First-principles data

Crystal & Symmetry & System & Method & Remark & Result \\
\hline
θ-Al2O3 & C2/m & interstitial Pt, in the lowest form on its migration path & GGA-PBEsol & a rival form or path lies close; not checked against measurements & relaxation volume (charge +2, Fermi level at the valence band top) 23.4 Å³; relaxation volume (charge +2, Fermi level at the conduction band bottom) 37.8 Å³ \\
VSi2 & P6222 & interstitial B next to a vacancy of V, in a hole beside the vacant site & r²SCAN & - & relaxation volume (243-site supercell) 6.4 Å³; distance from the defect atom to the nearest Si atom 1.93 Å; distance from the B defect atom to the center of the vacant site 2.56 Å; Bader charge of the B defect atom -2.65 e \\
monoclinic HfO$_{2}$ & - & defect pair of a sulfur-on-oxygen substitution and a zirconium-on-hafnium substitution, ground-state structure at each charge state q & DD-r²SCAN & not checked against measurements & relaxation volume (charge +2, Fermi level at the valence band top) 6.4 Å³; relaxation volume (charge +2, Fermi level at the conduction band bottom) 8.9 Å³; slope of the formation energy with tensile biaxial strain in the (001) plane (charge +2, Fermi level at the valence band top) -215 meV/%; slope of the formation energy with tensile strain under uniaxial stress along [100] (charge +2, Fermi level at the valence band top) -2 meV/% \\
rutile SnO2 & P42/mnm & Zn on Sn's site next to a vacancy of O, in its lowest form at each charge & HSEsol & not checked against measurements & relaxation volume (charge 0) 0.5 Å³; slope of the formation energy with tensile biaxial strain in the (001) plane (charge 0) -12 meV/%; slope of the formation energy with tensile strain under uniaxial stress along [100] (charge 0) -2 meV/% \\
A-type La$_{2}$O$_{3}$ & - & defect pair of an yttrium-on-lanthanum substitution and an yttrium-on-lanthanum substitution, ground-state structure at each charge state q & HSE06 & not checked against measurements & relaxation volume (charge 0) -13.8 Å³; slope of the formation energy with tensile biaxial strain in the (001) plane (charge 0) 145 meV/%; slope of the formation energy with tensile strain under uniaxial stress along [100] (charge 0, minimum over orientations) 23 meV/%; slope of the formation energy with tensile strain under uniaxial stress along [100] (charge 0, maximum over orientations) 27 meV/% \\
wurtzite AlN & P6$_{3}$mc & defect pair of a hafnium-on-aluminum substitution and a nitrogen self-interstitial, ground-state structure at each charge state q & DD-r²SCAN & not checked against measurements & relaxation volume (charge -2, Fermi level at the valence band top) 17.3 Å³; relaxation volume (charge -2, Fermi level at the conduction band bottom) 3.2 Å³; slope of the formation energy with tensile biaxial strain in the (001) plane (charge -2, Fermi level at the valence band top) -692 meV/%; slope of the formation energy with tensile strain under uniaxial stress along [100] (charge -2, Fermi level at the valence band top, minimum over orientations) -270 meV/%; slope of the formation energy with tensile strain under uniaxial stress along [100] (charge -2, Fermi level at the valence band top, maximum over orientations) -198 meV/% \\
α-GaN & - & defect pair of an iron-on-gallium substitution and a lithium-on-gallium substitution, ground-state structure at each charge state q & r²SCAN & not checked against measurements & relaxation volume (charge -2, Fermi level at the valence band top) 2.2 Å³; relaxation volume (charge -2, Fermi level at the conduction band bottom) -9.3 Å³; slope of the formation energy with tensile biaxial strain in the (001) plane (charge -2, Fermi level at the valence band top) -3 meV/%; slope of the formation energy with tensile strain under uniaxial stress along [100] (charge -2, Fermi level at the valence band top, minimum over orientations) -5 meV/%; slope of the formation energy with tensile strain under uniaxial stress along [100] (charge -2, Fermi level at the valence band top, maximum over orientations) 1 meV/% \\
ordered Hf$_{0.5}$Zr$_{0.5}$O$_{2}$ & Pc & defect pair of a magnesium-on-hafnium substitution and an yttrium-on-zirconium substitution, chemically ordered alloy, most stable configuration at every charge state & DD-r²SCAN & not checked against measurements & relaxation volume (charge -1, Fermi level at the valence band top) 7.0 Å³; relaxation volume (charge -1, Fermi level at the conduction band bottom) 4.9 Å³; slope of the formation energy with tensile biaxial strain in the (001) plane (charge -1, Fermi level at the valence band top) -129 meV/%; slope of the formation energy with tensile strain under uniaxial stress along [100] (charge -1, Fermi level at the valence band top) 15 meV/% \\
zincblende ZnS & F$\bar{4}$3m & tin-on-zinc substitution, ground-state structure at each charge state q & DD-r²SCAN & not checked against measurements & relaxation volume (charge +2, Fermi level at the valence band top) 18.7 Å³; relaxation volume (charge +2, Fermi level at the conduction band bottom) 38.4 Å³; slope of the formation energy with tensile biaxial strain in the (001) plane (charge +2, Fermi level at the valence band top) -75 meV/%; slope of the formation energy with tensile strain under uniaxial stress along [110] (charge +2, Fermi level at the valence band top) -38 meV/% \\
ZrSiO4 & I41/amd & F on O's site next to a vacancy of Si, in its lowest form at each charge & r²SCAN & not checked against measurements & relaxation volume (charge 0) 2.7 Å³ \\
NiSi & Pnma & O migration by the interstitial mechanism, at the highest saddle for diffusion along [010], O next to 2 Si and 2 Ni & r²SCAN & rough, from a coarse k-mesh & relaxation volume 10.4 Å³ \\
alpha-quartz SiO$_{2}$ & - & defect pair of a carbon-on-silicon substitution and interstitial lithium, ground-state structure at each charge state q & r²SCAN & not checked against measurements & relaxation volume (charge -1, Fermi level at the valence band top) 24.0 Å³; relaxation volume (charge -1, Fermi level at the conduction band bottom) 9.1 Å³; slope of the formation energy with tensile biaxial strain in the (001) plane (charge -1, Fermi level at the valence band top) -186 meV/%; slope of the formation energy with tensile strain under uniaxial stress along [100] (charge -1, Fermi level at the valence band top, minimum over orientations) -101 meV/%; slope of the formation energy with tensile strain under uniaxial stress along [100] (charge -1, Fermi level at the valence band top, maximum over orientations) -40 meV/% \\
TiTaN$_{2}$ & I4$_{1}$/amd & V_N–H complex, 3 Ti and 3 Ta around the hydrogen atom & r²SCAN & the real crystal is probably full of vacancies, unlike this ideal one; rough, from a coarse k-mesh & relaxation volume 0.0 Å³ \\
4H-SiC & P63mc & C on Si's site next to vanadium (V, which isn't a vacancy) on Si's site, in its lowest form at each charge & r²SCAN & not checked against measurements & relaxation volume (charge +1, Fermi level at the valence band top) -7.6 Å³; relaxation volume (charge +1, Fermi level at the conduction band bottom) -7.3 Å³; slope of the formation energy with tensile biaxial strain in the (001) plane (charge +1, Fermi level at the valence band top) 175 meV/%; slope of the formation energy with tensile strain under uniaxial stress along [100] (charge +1, Fermi level at the valence band top) 70 meV/% \\
fluorite CaF$_{2}$ & - & defect pair of a lanthanum-on-calcium substitution and a fluorine-site vacancy, ground-state structure at each charge state q & r²SCAN & not checked against measurements & relaxation volume (charge -1, Fermi level at the valence band top) 18.4 Å³; relaxation volume (charge -1, Fermi level at the conduction band bottom) 7.7 Å³ \\
zinc-blende ZnSe & F-43m & vacancy of Zn next to a vacancy of Zn, in its lowest form at each charge & DD-r²SCAN & the pair may not be bound; not checked against measurements & relaxation volume (charge -4, Fermi level at the valence band top) -15.8 Å³; relaxation volume (charge -4, Fermi level at the conduction band bottom) -60.6 Å³; slope of the formation energy with tensile biaxial strain in the (001) plane (charge -4, Fermi level at the valence band top, minimum over orientations) 50 meV/%; slope of the formation energy with tensile biaxial strain in the (001) plane (charge -4, Fermi level at the valence band top, maximum over orientations) 63 meV/%; slope of the formation energy with tensile strain under uniaxial stress along [110] (charge -4, Fermi level at the valence band top, minimum over orientations) 25 meV/%; slope of the formation energy with tensile strain under uniaxial stress along [110] (charge -4, Fermi level at the valence band top, maximum over orientations) 36 meV/% \\